{"formula": "V5Pt4Pd", "sg": "P4/mmm", "xc": "MACE-MPA-0 (machine-learned potential)", "bulk modulus [GPa]": 226}
{"formula": "BaRbBr3", "sg": "Pmmn, No. 59", "xc": "PBEsol+D3(BJ)", "bulk modulus [GPa]": 20}
{"formula": "InGa4AsSb4", "sg": "R3m", "xc": "PET-OMat-S (machine-learned potential)", "bulk modulus [GPa]": 44}
{"formula": "Ba4Se3Te", "sg": "Pmmm, No. 47", "xc": "r²SCAN", "bulk modulus [GPa]": 36}